First-principles data

Q: What does GFN1-xTB (tight binding) give for Sn6GeSi5 in P3m1?
A: The single-crystal elastic constant C44 is 16.10 GPa, the Hill-averaged Poisson ratio is 0.338, the theoretical Vickers hardness (Hv, empirical model) is 3.217 GPa, the longitudinal sound speed in the polycrystalline material is 4.337 km/s, the transverse sound velocity vt of the polycrystalline aggregate is 2.143 km/s and the Debye temperature derived from elastic moduli is 237.0 K.

Q: What does DFT (PBEsol) give for AlNbCN in C2/m, #12 (constrained to the VNbCN lattice)?
A: The density of states within about 0.2 eV of the Fermi energy is 0.237 states/eV per atom.